Calculated properties

Compound	Case	Functional	Remark	Result
α-cristobalite SiO2(101) surface with 4.9 single silanol groups per nm²	band of the O-H stretch of hydrogen-bonded OH2 bonded to Y (one mode per cell) at the reacting site before the step Y-O-H* + HfCl4 → Y-O-HfCl3* + HCl (earlier: YCp3 binds at O-H and loses Cp as CpH, then H2O replaces the grafted group's Cp with OH, releasing CpH (twice)), 1.6 nm² cell	PBEsol	not checked against measurements; one OH had gained or lost an atom beforehand, which the equation doesn't show; rough, from few k-points	sum of the two in-plane components of the infrared intensity per cell 890 km/mol
H-saturated Si(100)-2×1 (two H per dimer, one on each Si)	band of the N-C stretch of CH2 bonded to C and N (mixed with the N-C stretch of CH3 bonded to N; one mode per cell) at the reacting site after the step Si-H* + Hf(NEtMe)4 → Si-NEtMe* + HfH(NEtMe)3, 1.2 nm² cell	rev-vdW-DF2	not checked against measurements; the product may have lower forms	IR intensity per cell with the field normal to the surface 1.7 km/mol
NH2/NH-terminated β-Si3N4(0001) (6.0 NH2 nm⁻², 6.0 NH nm⁻²)	band of the antisymmetric N-H stretch of NH2 bonded to Si (one mode per cell) at the reacting site before the step N-HfCl3* + N2H4 → N-HfCl2(NHNH2)* + HCl (earlier: HfCl4 binds at N-H and loses Cl as HCl), 1.5 nm² cell	PBEsol	not checked against measurements; rough, from few k-points	sum of the two in-plane components of the infrared intensity per cell 31 km/mol